Calculated properties

At the harmonic transition-state theory on rev-vdW-DF2 level, the reaction CH* → C* + H* on Si-terminated hexagonal MoSi2(10-11) (remark: this method missed its lab check on barriers) shows a log10 of the forward rate constant in s⁻¹ at 200 °C of -2.3, a log10 of the forward rate constant in s⁻¹ at 300 °C of 0.4, a log10 of the forward rate constant in s⁻¹ at 400 °C of 2.4 and a log10 of the backward rate constant in site⁻¹ s⁻¹ at 300 °C and unit coverages of 1.1.

According to harmonic transition-state theory on rev-vdW-DF2, the reaction Cu(hfac)2* → Cu(CF3C(O)CC(CF3)O)(hfac)* + H* on Cu(111) (hfac: hexafluoroacetylacetonate) (remark: this method missed its lab check on barriers; the barrier may be too low, as DFT didn't follow the whole path) has a log10 of the forward rate constant in s⁻¹ at 200 °C of 1.7, a log10 of the forward rate constant in s⁻¹ at 300 °C of 3.6, a log10 of the forward rate constant in s⁻¹ at 400 °C of 5.0, a log10 of the backward rate constant in site⁻¹ s⁻¹ at 300 °C and unit coverages of 6.2 and a log10 of the reaction probability per incident gas molecule at 300 °C of -0.2.